Crystal, Space group, Case, Method, Remark, Result
"hydroxylated HfO2 (monoclinic) (001), 7.6 bridging OH/nm^2", -, "reaction O-H* + Ta(NMe2)5 → O-Ta(NMe2)4* + HNMe2 (first ligand exchange), 1.06 nm² surface cell", HSE06-D3(BJ)//r2SCAN+rVV10, r2SCAN+rVV10 missed its lab check on barriers; crowded by its periodic images, transition-state energy relative to the adsorbed state 0.20 eV; transition state energy with respect to the isolated reactants -1.19 eV; backward barrier from the adsorbed products 0.17 eV
4H-silicon carbide, -, "(Be_Si–P_Si) defect complex, 4H polytype, charge 0, spin 1/2, on the hexagonal site of Si and the quasi-cubic site of Si, about C1 symmetry, nucleus: Si with 4 C at 1.86 to 1.90 Å, 1.86 Å from the atom with the most spin, the 2nd highest in isotropic coupling's size of 3 such", DD-PBE0 on HSE06 geometries, the isotropic part lacks core polarization, ²⁹Si isotropic hf coupling (A_xx + A_yy + A_zz)/3 23.0 MHz; ²⁹Si anisotropic hyperfine parameter b (with A∥ = a + 2b) 0.72 MHz
tetragonal MgZnSe2, "P-4m2, no. 115", "Cr_i center, ordered alloy, at the chemical-potential limit that minimizes the defect formation energy, μ_Cr = 0 eV referenced to the element", r2SCAN+rVV10 with HSE06 band edges, a lower state may be missing; an unsure finite-size correction; not checked against measurements, formation energy at the VBM for charge state +3 -0.88 eV
"dangling bond on a silicon atom with two Si and one O nearest neighbors, in the vicinity of the HfO2/Si(001) interface", -, "0.4 Å into the Si from interface 1, the upper (001) face of Si against HfO2, total charge 0, reaction: Si-H + NH3 → Si-NH2 + H2", HISS, one path at one site in one model; not checked against measurements, energy of the initial state with respect to a lone neutral passivated site and a free NH3 molecule 0.35 eV; energy of the activated complex (ref. charge-neutral passivated site alone and free NH3) 2.00 eV
cubic BAs (boron arsenide), "F-43m, no. 216", "under (110)[001] shear, all other stress components relaxed", r2SCAN, -, shear stress (true) at 1.4% applied shear strain 2.19 GPa; shear stress (true) at 3.5% applied shear strain 5.47 GPa; shear stress (true) at 7% applied shear strain 10.9 GPa; shear stress (true) at 10.5% applied shear strain 16.1 GPa; shear stress (true) at 14% applied shear strain 21.1 GPa; shear stress (true) at 17.5% applied shear strain 25.6 GPa
"Te-substituted AlP (F-43m, 3.12% Te occupancy on the P site, 7.6×10²⁰ cm⁻³)", -, "periodically doped with neutral impurities, r2SCAN cell parameters from before doping, excluding SOC", HSE06 on r2SCAN geometries, not checked against measurements, "dopant scattering strength for electrons 0.00 eV from the band edge at scattering vector 1.15 Å⁻¹, as rms matrix element times cell volume 110 eV Å³"
a-In-Ga-Zn-O (In:Ga:Zn = 4:1:1) containing an O_i defect, -, "at a site where it rests at charge 0 as a peroxide ion, with O bonded to Zn at 2.08 Å, In at 2.16 Å, and O bonded to In at 2.18 Å, In at 2.31 Å, Zn at 2.36 Å", r2SCAN, "a learned potential made the glass; not checked against measurements, and a related check on crystals missed; one site in one model", (0/-2) level relative to the valence band maximum 0.68 eV
bare Co(0001), -, "recoil ejection of Co from the surface, kick 25° from the outward normal at a random open azimuth to the Co atom, which has 9 Co-Co bonds to the surface and is outermost, 0.63 nm² cell at 0 K, one trajectory after a recoil of 7.9 eV", r2SCAN molecular dynamics, -, elevation of Co relative to its starting height at an elapsed time of 11.99 fs 0.54 angstrom; elevation of Co relative to its starting height at an elapsed time of 23.29 fs 1.04 angstrom; elevation of Co relative to its starting height at an elapsed time of 35.24 fs 1.53 angstrom; elevation of Co relative to its starting height at an elapsed time of 48.07 fs 2.01 angstrom; elevation of Co relative to its starting height at an elapsed time of 64.56 fs 2.56 angstrom; elevation of Co relative to its starting height at an elapsed time of 80.36 fs 3.00 angstrom
tetragonal HfSiO4 (hafnium silicate), "I41/amd, no. 141", "(B_Si–Si_Hf) defect complex, charge 0, spin 1/2, about C1 symmetry, nucleus: Si with 4 O at 1.57 to 1.67 Å, 3.25 Å from the atom with the most spin", PBEsol on HSE06 geometries, "a lower, rearranged state exists; the isotropic part lacks core polarization", ²⁹Si isotropic hf coupling (A_xx + A_yy + A_zz)/3 1.88 MHz; ²⁹Si anisotropic hyperfine parameter b (with A∥ = a + 2b) -0.39 MHz
Mg at the coincidence interface of Cu(111) with Ta-terminated WC-type TaN(0001), -, "most stable interstitial site that displaces no host atom, one solute atom per 0.66 nm², matched at 4:3 surface cells, rotated by 30°, TaN strained by -0.6% and -0.6%", r2SCAN, "not checked against measurements; an idealized interface, with no sites tried inside the TaN", "solute segregation energy, referenced to a substitutional site in bulk Cu (negative values favour segregation) 1.24 eV"
hydroxyl-terminated α-Al2O3(0001) at a bridging OH coverage of 15.3 nm⁻², -, "Al atom (bonded to 3 Cl, and to 3 O of the surface) of intact adsorbed Al2Cl6, coverage 0.73 × 10¹⁴ cm⁻²", HSE06 ΔSCF on r2SCAN+rVV10 geometries, "its lab check passed, but had no case like this; partly dissociated, with a bond stretched by over 18%", Al 2p3/2 relative binding energy (substrate line set to zero) 1.60 eV
Si3Ge (P-4m2) doped with magnesium to 7.5×10²⁰ cm⁻³ (2.08% of the silicon sites), -, "ordered alloy, periodic neutral dopants, 2Si+2Ge neighbor site, undoped r2SCAN lattice parameters, site sym. mm2, w/o SOC", HSE06 on r2SCAN geometries, not checked against measurements; its carriers are neither clearly free nor bound, "energy of the conduction-band valley at fractional position 0.33 along the Γ→Z line relative to the conduction-band minimum, undoped host 0.179 eV; doped-minus-undoped energy of the conduction valley at 0.33 of the way from Γ to Z relative to the conduction band edge 0.014 eV"